Simulation summary

We ran optB88-vdW//r2SCAN+rVV10 on the reaction Ru(EtCp)(dmpd) → C14H19Ru* + H* (by C-H scission; Ru(EtCp)(dmpd) = (2,4-dimethylpentadienyl)(ethylcyclopentadienyl)ruthenium) at a full inhibitor layer of butanal (bound by butanal → C4H7O* + ½ H2; 3.8 per nm²), less one molecule per cell, on clean Ru(0001) (1.57 nm² periodic slab model) (remark: not checked against measurements) and found that its transition-state energy (relative to the separated reactants) is -0.19 eV, its activation barrier (from the adsorbed state) is 0.79 eV, its shift of the transition-state energy by the inhibitor (inhibited less uninhibited surface, each at its best site) is 0.86 eV and its reaction energy (from the separated reactants to the adsorbed products) is -0.90 eV. We ran r2SCAN+rVV10 on the reaction O-H* + Mo(NtBu)2(NMe2)2 → O-Mo(NtBu)2(NMe2)* + HNMe2 (Mo(NtBu)2(NMe2)2 = bis(tert-butylimido)bis(dimethylamido)molybdenum) at a full inhibitor layer of (dimethylamino)trimethylsilane (bound by SiMe3(NMe2) + H* → SiC3H9* + C2H7N; 2.8 per nm²) on amorphous SiO$_{2}$ with 4.1 OH per 100 Å² of surface (1.45 nm² periodic slab model) (remark: not checked against measurements; one patch of a glass that a learned potential made; the slab has a lower form) and found that its transition-state energy (relative to the separated reactants) is 1.43 eV, its activation barrier (from the adsorbed state) is 2.10 eV, its reaction energy (from the separated reactants to the adsorbed products) is 1.38 eV and its reaction energy (from the separated reactants to the separated products) is 0.96 eV. We ran optB88-vdW//r2SCAN+rVV10 on the reaction [C8H17O3P]H* + HfCp(NMe2)3 → [C8H17O3P]Hf(C5H5)(NMe2)2* + HNMe2 (HfCp(NMe2)3 = (cyclopentadienyl)tris(dimethylamido)hafnium) at a full inhibitor layer of octylphosphonic acid (bound by OctPO3H2 → PC8H18O3* + ½ H2; 5.4 per nm²), less one molecule per cell, on clean W(110) (1.48 nm² periodic slab model) (remark: not checked against measurements; from a constrained structure, not a true saddle; the reference layer relaxed to a lower form) and found that its transition-state energy (relative to the separated reactants) is 6.65 eV and its activation barrier (from the adsorbed state) is 7.57 eV. When the reaction RuO4 → RuO4* (in which the surface's Si-N bond parts) at a full inhibitor layer of acetic acid (bound by AcOH + NH2* → C2H3O2* + NH3; 4.3 per nm²) on amorphous Si3N4 with 4.3 NH2 and 4.3 NH per nm² (1.16 nm² cell) is calculated with HSE06-D3(BJ)//r2SCAN+rVV10 (remark: not checked against measurements; from a constrained structure, not a true saddle; its edge-sharing tetrahedra may be unusually reactive; its electronic state is in doubt; one patch of a glass that a learned potential made; the slab has a lower form), the transition-state energy (relative to the separated reactants) is 3.09 eV, the activation barrier (from the adsorbed state) is 3.75 eV and the shift of the transition-state energy by the inhibitor (inhibited less uninhibited surface, each at its best site) is 2.54 eV. We ran optB88-vdW//r2SCAN+rVV10 on the reaction O-H* + HfCp(NMe2)3 → O-Hf(C5H5)(NMe2)2* + HNMe2 (HfCp(NMe2)3 = (cyclopentadienyl)tris(dimethylamido)hafnium) at a full inhibitor layer of pivalic acid (bound by tBuCOOH + OH* → C5H9O2* + H2O; 3.3 per nm²), less one molecule per cell, on amorphous HfO$_{2}$ with 6.7 OH per 100 Å² of surface (1.19 nm² periodic slab model) (remark: not checked against measurements; one patch of a glass that a learned potential made) and found that its transition-state energy (relative to the separated reactants) is 1.06 eV, its activation barrier (from the adsorbed state) is 2.47 eV, its shift of the transition-state energy by the inhibitor (inhibited less uninhibited surface, each at its best site) is 2.79 eV, its reaction energy (from the separated reactants to the adsorbed products) is -0.16 eV and its reaction energy (from the separated reactants to the separated products) is -0.47 eV. When the reaction C4H9S* + H2 → BuSH + H* at a full inhibitor layer of butanethiol (bound by BuSH → C4H9S* + ½ H2; 5.6 per nm²) on pristine (100) surface of TiN (1.78 nm² periodic slab model) is calculated with rev-vdW-DF2//r2SCAN+rVV10 (remark: r2SCAN+rVV10 missed its lab check on layers' densities and losses; a higher saddle may lie on the way; an unconfirmed saddle), the transition-state energy (relative to the separated reactants) is 0.69 eV and the largest barrier from a minimum on the path itself is 0.23 eV. When the reaction [C4H9S]* + MoOF4 → F* + [C4H9S]MoOF3* at a full inhibitor layer of butanethiol (bound by BuSH → C4H9S* + ½ H2; 5.9 per nm²), less one molecule per cell, on bare Mo(110) (1.54 nm² cell) is calculated with rev-vdW-DF2//r2SCAN+rVV10 (remark: not checked against measurements; a structure isn't fully relaxed; from a constrained structure, not a true saddle; its electronic state is in doubt; the top may be a constrained point on the way into the layer), the transition-state energy (relative to the separated reactants) is -1.10 eV. We ran rev-vdW-DF2//r2SCAN+rVV10 on the reaction Mo(CO)6 → Mo(CO)5* + CO at a full inhibitor layer of methanethiol (bound by MeSH + OH* → CH3S* + H2O; 4.5 per nm²) on amorphous Al2O3 with 7.2 OH per nm² (1.11 nm² cell) (remark: not checked against measurements; from a constrained structure, not a true saddle; one patch of a glass that a learned potential made; the slab has a lower form) and found that its transition-state energy (relative to the separated reactants) is 2.25 eV and its activation barrier (from the adsorbed state) is 2.79 eV.